Calculated properties

[DD-PBE0] one added water molecule (whole or as two hydroxyls) in amorphous In-Ga oxide (In:Ga = 3:1), at a site beside a void where it rests at charge 0 as two hydroxyls, with O bonded to In at 2.06 Å, In at 2.16 Å, and O bonded to In at 2.17 Å, In at 2.21 Å (remark: a learned potential made the glass; not checked against measurements, and a related check on crystals missed; one site in one model; includes a lasting rearrangement of the glass): energy as two hydroxyls less that as the whole molecule = -0.58 eV
[PBEsol on r2SCAN geometries] interstitially incorporated Li in amorphous Mo2C, relaxed from the largest voids, mean over sites (remark: the same calculation in r2SCAN missed its lab check; a learned potential made the glass; single hops understate the barrier to diffusion): barrier of the easiest single hop = 1.36 eV, solution energy at the easiest hop's saddle (against bulk Li) = 1.88 eV